First-principles data

When BaPdSn2 [Pnma] is calculated with AM05 (remark: doubtful: it includes the strain energy of another functional's geometry), the energy of formation is -0.65 eV/atom.
We ran SOGGA on TiAuF6 [Fm-3m] and found that its energy of formation is -2.28 eV/atom.
When ZnIn3AsTe4 [P1] (P1-ordered, unlike-pair fraction 50%) is calculated with Hartree-Fock, the calculated band gap is 6.90 eV.
When TaHfW2 [Fm-3m] is calculated with DFT-PBEsol, the bulk modulus is 227 GPa.
When Nd2MnO4 [I4/mmm] is calculated with SevenNet-0 (machine-learned potential), the bulk modulus is 122 GPa.
We ran DFT-r2SCAN on In3Al2P5 [R3m] (-3% biaxial strain in the (11-20) plane, other dimensions held) and found that its hole mass (harmonic mean over directions) is 0.305 m_e, its energy relative to the unstrained cell is 26.18 meV/atom and its mean in-plane stress, positive in tension is -6.257 GPa.
When ScBiTe3 [P-1] is calculated with DFT-r2SCAN, the volume is 34.4 Å³/atom.
When Sc2PSe [Pmmn] is calculated with PET-MAD-S 1.6 (machine-learned potential), the energy of formation is -1.82 eV/atom.
We ran DFT-r2SCAN on B5Al3PSb7 [Pmm2] (-1.6% uniaxial strain along [100]) and found that its density of states within about 0.4 eV of the Fermi level is 0.073 states/eV per atom, its energy relative to the unstrained cell is 2.343 meV/atom and its uniaxial stress, positive in tension is -2.140 GPa.
We ran DFT-PBEsol on HfSn3O8 [Cmmm] (-2.25% (100) biaxial strain) and found that its calculated smallest direct gap is 2.173 eV.
We ran rev-vdW-DF2 on Hf2ZrNbS8 [P3m1] and found that its volume is 21.4 Å³/atom.
When FeZnSn2O6 [R3] is calculated with PET-OMat-S (machine-learned potential), the volume is 12.1 Å³/atom.
We ran PET-OMat-S (machine-learned potential) on Ba2PtNiO6 [Fm-3m] and found that its lowest optical phonon at the zone centre (negative if imaginary) is 83.12 cm⁻¹.
When La2InSi2 [C2/m] is calculated with PET-OMAD-S (machine-learned potential), the volume is 24.8 Å³/atom.
When Au2AgSb [P4/mmm] is calculated with SCAN (remark: doubtful: it includes the strain energy of another functional's geometry), the energy of formation is 0.02 eV/atom.
We ran PET-OMAD-S+D3(BJ) (machine-learned potential) on In5GaSb5As [P3m1] (-0.75% (0001) biaxial strain) and found that its volume is 31.1 Å³/atom.